r²SCAN predicts that a (10-10)-oriented MoCrC2 surface [P-3m1, #164] (7.3 Å slab) (remark: doubtful) has a density of states within about 0.2 eV of the Fermi level of 0.506 states/eV per atom.
revPBE predicts that a (1 1 0)-oriented Ti2HfCN2 surface [I4/mmm, #139] (6.6 Å slab) has a density of states within about 0.2 eV of the Fermi level of 0.288 states/eV per atom.